Q: What does TASK give for As on Ga's site near the interface of Al2O3 on As-terminated In0.5Ga0.5As(001) (8.4 Å into the In0.5Ga0.5As from interface 2, the lower As-terminated (001) face of In0.5Ga0.5As against Al2O3, at a site bonded to 4 As) (remark: one site in one model; shallow levels aren't counted)?
A: The stable charge with the Fermi level at the VBM of In0.5Ga0.5As is 2 e and the stable charge with the Fermi level at the CBM of In0.5Ga0.5As is 0.00 e.